{"compound": "Ti₃AgCuTeP₆O₂₄", "space_group": "R3", "method": "MACE-MPA-0 (machine-learned potential)", "remark": "doubtful: the cell and its end members may not have kept one structure", "energy of mixing from Cu2Ti3TeP6O24 and Ag2Ti3TeP6O24 in the R3 structure [meV/atom]": 2.292}